{"compound": "GaNaO8Se2", "space_group": "C2/m, No. 12", "system": "on the lattice of AgGaSe2O8", "method": "PBEsol", "lowest optical phonon at the zone centre (negative if imaginary) [cm⁻¹]": 65.24, "mean electronic relative permittivity": 3.057, "long-wavelength refractive index (mean over directions)": 1.748}
{"compound": "YRuIrGa2", "space_group": "I-4m2", "method": "PET-OMat-S (machine-learned potential)", "remark": "without LO-TO splitting", "highest zone-center phonon frequency [cm⁻¹]": 270}
{"compound": "GaPSe4", "space_group": "P-42c, No. 112", "system": "at 1 GPa", "method": "PET-OMat-S+D3(BJ) (machine-learned potential)", "volume [Å³ per atom]": 26}
{"compound": "BiCuO2", "space_group": "C2/m, No. 12", "method": "SevenNet-l3i5 (machine-learned potential)", "formation energy [eV per atom]": -0.9}
{"compound": "CaCu4In", "space_group": "F-43m, No. 216", "system": "-0.75% uniaxial strain along [001]", "method": "r2SCAN", "lowest optical phonon at the zone centre (negative if imaginary) [cm⁻¹]": 104.6}
{"compound": "ordered Sr0.5Ca0.5Cd", "space_group": "Fm-3m, No. 225", "system": "on the lattice of SrCaAg2", "method": "LDA", "lowest optical phonon at the zone centre (negative if imaginary) [cm⁻¹]": 78.32}
{"compound": "YB", "space_group": "R-3m", "method": "r2SCAN", "lattice constant a [Å]": 3.347, "lattice constant c [Å]": 21.30, "density [g/cm³]": 4.808, "mean distance to the nearest neighbour [Å]": 2.306}
{"compound": "AlB2N3", "space_group": "Cmc21, No. 36", "method": "MN12-SX", "computed band gap [eV]": 5.9}
{"compound": "GaSbSnTe4", "space_group": "R3m, No. 160", "method": "rVV10", "density of states within about 0.2 eV of the Fermi level [states/eV per atom]": 0.444}
{"compound": "CuRh2Zn3", "space_group": "Cmmm, No. 65", "method": "optB88-vdW", "computed band gap [eV]": 0.0}
{"compound": "CaLaN4", "space_group": "C2", "method": "PET-OMAD-S (machine-learned potential)", "volume [Å³ per atom]": 14}
{"compound": "W8Hg", "space_group": "I4/mmm", "method": "HSE06", "volume [Å³ per atom]": 16}
{"compound": "GeMoTi", "space_group": "I4/mmm, No. 139", "method": "MACE-MPA-0 (machine-learned potential)", "remark": "doubtful: the cell is unstable against strain in DFT", "shear modulus (Hill average) [GPa]": 45.01, "Young's modulus (Hill average) [GPa]": 124.2, "elastic constant C11 [GPa]": 211.4, "elastic constant C12 [GPa]": 204.2, "elastic constant C13 [GPa]": 100.8, "elastic constant C33 [GPa]": 309.9}
{"compound": "Cl6MnNa2Sn", "space_group": "R3, No. 146", "system": "on the lattice of Na2MnSnBr6", "method": "HSE06", "mean distance to the nearest neighbour [Å]": 2.652, "mean distance from the Cl site to its 4 nearest neighbours [Å]": 2.946}
{"compound": "Zn5SSe4", "space_group": "I-4", "method": "PET-OMat-S (machine-learned potential)", "lowest optical phonon at the zone centre (negative if imaginary) [cm⁻¹]": 75.42, "mean lattice thermal conductivity at 300 K [W/(m K)]": 12.57, "lattice thermal conductivity across the c axis at 300 K [W/(m K)]": 12.74, "lattice thermal conductivity along the c axis at 300 K [W/(m K)]": 12.22, "mean lattice thermal conductivity at 300 K with a single isotope of each element [W/(m K)]": 13.01}
{"compound": "Pt5Se6Te4", "space_group": "P3m1", "system": "+0.75% uniaxial strain along [11-20]", "method": "rVV10", "lowest optical phonon at the zone centre (negative if imaginary) [cm⁻¹]": 20.24}
{"compound": "Cu2GaSe4Y", "space_group": "I-42m, No. 121", "method": "MACE-MPA-0+D3(BJ) (machine-learned potential)", "volume [Å³ per atom]": 23}
{"compound": "CGeSn4", "space_group": "Cm, No. 8", "system": "at 3 GPa", "method": "HSE06", "remark": "without LO-TO splitting", "highest zone-center phonon frequency [cm⁻¹]": 642}
{"compound": "zirconium(IV) telluride", "space_group": "R-3m, No. 166", "method": "EV93", "density of states within about 0.2 eV of the Fermi level [states/eV per atom]": 0.305}
{"compound": "MgLa2", "space_group": "P4/mmm", "method": "AM05", "formation energy [eV per atom]": -0.1}
{"compound": "N2SeTi2", "space_group": "P-3m1, No. 164", "system": "on the lattice of Hf2N2Se", "method": "r2SCAN", "mean distance to the nearest neighbour [Å]": 2.191, "mean distance from the Ti site to its 4 nearest neighbours [Å]": 2.076}
{"compound": "HfMg6O8", "space_group": "Fm-3m, No. 225", "method": "PET-OMat-S (machine-learned potential)", "bulk modulus [GPa]": 126}
{"compound": "CuAu7Ag2", "space_group": "C2", "method": "PBEsol", "volume [Å³ per atom]": 16}
{"compound": "Ge2HgNiY", "space_group": "I-4m2, No. 119", "system": "+2.25% biaxial strain in the (001) plane", "method": "r²SCAN+rVV10", "volume [Å³ per atom]": 19}
{"compound": "F6FePb", "space_group": "R-3, No. 148", "system": "on the lattice of FeSnF6", "method": "r2SCAN", "net magnetic moment [μB per atom]": 0.5}
{"compound": "Cu2Al", "space_group": "Fm-3m", "method": "MS2", "density of states within about 0.2 eV of the Fermi level [states/eV per atom]": 0.384, "mean Fermi velocity [10⁵ m/s]": 11.24}
{"compound": "TiV5", "space_group": "P-3m1, No. 164", "method": "PBEsol", "elastic constant C33 [GPa]": 221.7, "elastic constant C44 [GPa]": 48.09, "Drude plasma energy (mean over directions) [eV]": 5.426, "Drude plasma energy (in the basal plane) [eV]": 5.256, "Drude plasma energy (along c) [eV]": 5.751, "resistivity times mean free path, ρλ (along c) [10⁻¹⁶ Ω m²]": 4.690}
{"compound": "zeta′-Au5Sn", "system": "-0.75% uniaxial strain along [0001]", "method": "r2SCAN", "remark": "doubtful: the k-mesh, or the interpolation on it, may be too coarse", "energy relative to the unstrained cell [meV/atom]": 0.259, "uniaxial stress, positive in tension [GPa]": -0.688}
{"compound": "Cd2Be2SeTe3", "space_group": "P3m1", "method": "r2SCAN", "remark": "without LO-TO splitting", "highest zone-center phonon frequency [cm⁻¹]": 487}
{"compound": "AgRu7", "space_group": "P4/mmm, No. 123", "system": "on the lattice of AgCu7", "method": "PBEsol", "lowest optical phonon at the zone centre (negative if imaginary) [cm⁻¹]": 107.3}
{"compound": "C7Hf3Si4", "space_group": "R3m, No. 160", "method": "HSE06", "formation energy [eV per atom]": -0.1}
{"compound": "Al3GaO4", "space_group": "P1", "system": "+2.4% uniaxial strain along [001], other dimensions held", "method": "PBEsol", "static dielectric constant": 7}